rev-vdW-DF2//r2SCAN+rVV10 gives the reaction O-H* + O-B(OH)2* → (O)2B(OH)* + H2O (condensation; following O-H* + BCl3 → O-BCl2* + HCl and then O-BCl2* + H2O → O-BCl(OH)* + HCl and then O-BCl(OH)* + H2O → O-B(OH)2* + HCl; the grafted B is bonded to one O of the surface) on amorphous SiO2 surface bearing 4.1 OH groups per nm² (1.45 nm² supercell) (remark: not checked against measurements; one patch of a glass that a learned potential made) an E_a of 0.68 eV and an E_a,rev (from adsorbed products) of 0.86 eV.